First-principles data

[PBE] tetragonal Ba2HgZnO4 in P4/mmm, No. 123: lowest optical phonon at the zone centre (negative if imaginary) = 49.29 cm⁻¹
[LDA] CsCl-type MgSc, uniaxial [110] strain of +2%, laterally clamped: lowest optical phonon at the zone centre (negative if imaginary) = 262.0 cm⁻¹
[PBEsol] cubic CdTe2 in Pa-3, No. 205: hole mass (harmonic mean over directions) = 0.281 m_e, shear modulus (Hill average) = 15.04 GPa, Young's modulus (Hill average) = 40.70 GPa, elastic constant C11 = 60.87 GPa, elastic constant C12 = 38.78 GPa
[r2SCAN] hexagonal Zn3TlPAs2 in P-6m2, No. 187, (0001) plane strained biaxially by +1%: lattice constant a = 3.992 Å, lattice constant c = 11.10 Å, density = 6.303 g/cm³, mean distance to the nearest neighbour = 2.514 Å, shortest distance from P to its first shell of neighbours = 2.305 Å, longest distance from P to its first shell of neighbours = 2.413 Å
[PBEsol] monoclinic Y3Sc2InN6 in P2/m, No. 10, +1.5% strain applied along the [100] axis: mean electron effective mass = 0.24 m_e
[vdW-DF-C09] monoclinic HfPtS2Se2 in C2/m, No. 12: volume = 21.1 Å³/atom
[PET-MAD-S 1.6 (machine-learned potential)] 3C-carborundum, (001) plane strained biaxially by -0.5%: energy relative to the unstrained cell = 0.637 meV/atom, mean in-plane stress, positive in tension = -1.989 GPa
[PBEsol] rhombohedral ordered PdGe0.25Si0.75 in R3, No. 146 (remark: doubtful: it includes the strain energy of another functional's geometry): formation energy = -0.42 eV/atom
[MACE-MPA-0 (machine-learned potential)] orthorhombic ordered Ge0.5Si0.5O2 in Cmmm, No. 65: volume = 8.9 Å³/atom
[CHGNet 0.3.0 (machine-learned potential)] monoclinic SnSi2O6 in C2, No. 5, (001) plane strained biaxially by -1.5%: energy relative to the unstrained cell = 0.505 meV/atom, mean in-plane stress, positive in tension = -0.412 GPa
[WC] HfMoN2 in P-6m2, +1.5% biaxial strain in the (11-20) plane: density of states within about 0.2 eV of the Fermi level = 0.592 states/eV per atom
[PBEsol] trigonal ordered Mg0.5Zn0.5O in P3m1, No. 156, (0001) plane strained biaxially by -4.5%: energy relative to the unstrained cell = 34.11 meV/atom, mean in-plane stress, positive in tension = -10.57 GPa
[MACE-MPA-0 (machine-learned potential)] monoclinic ScInNb2O8 in P2, No. 3, [001]–[010] shear strain: +1.5%: energy relative to the unstrained cell = 0.525 meV/atom, shear stress = 0.905 GPa
[SevenNet-l3i5 (machine-learned potential)] Sr2NbTiO6 in P4/mmm: volume = 13.0 Å³/atom
[PBEsol+D3] CuAu-ordered Ga0.5Al0.5As, -1.5% biaxial (001) strain at constant perpendicular cell length (remark: doubtful): mean electron effective mass = 0.07 m_e
[PET-OMat-S (machine-learned potential)] monoclinic CoIr2Ni5Si8 in Pm, No. 6: volume = 12.8 Å³/atom
[PBEsol] monoclinic Pt4B3 in C2/c, No. 15: mean distance from the Pt site to its 5 nearest neighbours = 2.281 Å
[LDA] zinc-blende aluminium nitride: mean electronic relative permittivity = 4.540, long-wavelength refractive index (mean over directions) = 2.131, birefringence (extraordinary less ordinary index) = 0.000; vs measured: electronic permittivity = 4.2 (zinc blende); AlN (P63mc): refractive index = 2.15 (at 413.3 nm)
[LAK] rhombohedral In7P6As in R3m, No. 160: calculated band gap = 1.30 eV
[PBE] rhombohedral dialuminum tritelluride (Al2Te3) in R3, No. 146, [1-100]–[0001] shear strain: +1.5%: mean electron effective mass = 0.16 m_e
[PBE0] beta-zinc pyrovanadate: calculated band gap = 4.23 eV
[optB88-vdW] kesterite Ag2ZnSiSe4: calculated band gap = 0.70 eV
[SevenNet-l3i5 (machine-learned potential)] cubic Laves phase HfW2 (remark: without LO-TO splitting): highest zone-center phonon frequency = 245 cm-1
[PBEsol] monoclinic FeCoPtNi in Pm, No. 6, -1.5% strain applied along the [100] axis: density of states within about 0.4 eV of the Fermi level = 1.081 states/eV per atom, spin polarisation near the Fermi level = -40.18 %, largest spin moment on one atom = 2.765 μB
[PET-OMat-S (machine-learned potential)] orthorhombic IrPdSi2 in Pmc2_1, No. 26: lowest optical phonon at the zone centre (negative if imaginary) = 81.41 cm⁻¹
[PBEsol] tetragonal HfSnSi2O8 in I-4m2, No. 119, -1.5% strain applied along the [001] axis: volume = 10.8 Å³/atom
[SCAN] trigonal SbBP2 in P-3m1, No. 164: density of states within about 0.2 eV of the Fermi level = 0.255 states/eV per atom
[PET-MAD-S 1.6 (machine-learned potential)] monoclinic ordered Hf0.25Ti0.75O2 in Cm, No. 8, [100]–[010] shear strain: +2.25%: energy relative to the unstrained cell = 0.655 meV/atom, shear stress = 0.738 GPa
[PBEsol] tetragonal BaPd2Sb2 in P4/mmm, No. 123, +2% biaxial (001) strain at constant perpendicular cell length (remark: without LO-TO splitting): highest zone-center phonon frequency = 175 cm-1
[PBEsol] InScAl4N6 in P3m1: lattice constant a = 3.237 Å, lattice constant c = 15.69 Å, density = 4.101 g/cm³, mean distance to the nearest neighbour = 1.923 Å
[r2SCAN] tetragonal ordered Ga0.125Al0.875As in P-4m2, No. 115, (001) plane strained biaxially by +3%: volume = 23.6 Å³/atom
[r2SCAN+rVV10] Pd6GeSi2 in P-62m, +3% biaxial strain in the (0001) plane, other dimensions held: density of states within about 0.2 eV of the Fermi level = 0.212 states/eV per atom